First-principles data

r²SCAN predicts that wurtzite GaN with Lu on 16.7% of the cation sites ((0001) film at 0% biaxial strain, one quasi-random Ga40Lu8N48 cell) (remark: not checked against measurements) has a longitudinal sound speed along c at open circuit of 6.67 km/s.
HSE gives wurtzite AlN with Ca on 8.33% of the cation sites and V on 4.17% of the cation sites (stress-free, one quasi-random Al42Ca4V2N48 cell) a longitudinal sound speed along c at open circuit of 10.06 km/s.
r2SCAN+rVV10 predicts that wurtzite-type AlN with magnesium substituted on 8.33% and titanium on 8.33% of the cation sites ((0001) film, +3% epitaxial strain, one Al$_{40}$Mg$_4$Ti$_4$N$_{48}$ SQS supercell) (remark: not checked against measurements) has a longitudinal sound speed along c at open circuit of 9.45 km/s.
r²SCAN gives wurtzite-type AlN with zinc substituted on 8.33% and hafnium on 8.33% of the cation sites ((0001) film, 0% epitaxial strain, one Al$_{40}$Zn$_4$Hf$_4$N$_{48}$ SQS supercell) (remark: not checked against measurements) a longitudinal sound speed along c at open circuit of 9.01 km/s.
GGA-PBEsol predicts that wurtzite GaN with Y on 8.33% of the cation sites ((0001) film at -1% biaxial strain, one quasi-random Ga44Y4N48 cell) (remark: not checked against measurements) has a longitudinal sound speed along c at open circuit of 7.47 km/s.
GGA-PBEsol predicts that wurtzite GaN alloyed with B at 8.33% of the cation sites ((0001) film, +1% epitaxial strain, one Ga$_{44}$B$_4$N$_{48}$ SQS supercell) (remark: not checked against measurements) has a longitudinal sound speed along c at open circuit of 8.04 km/s.
r²SCAN predicts that w-ZnO (film orientation (0001), biaxial strain ε = +3%) (remark: not checked against measurements) has a longitudinal sound speed along c at open circuit of 5.89 km/s.
r2SCAN+rVV10 predicts that wurtzite-type GaN with calcium substituted on 8.33% and zirconium on 8.33% of the cation sites (stress-free, Ga$_{40}$Ca$_4$Zr$_4$N$_{48}$ SQS supercell, one configuration) (remark: not checked against measurements) has a longitudinal sound speed along c at open circuit of 7.34 km/s.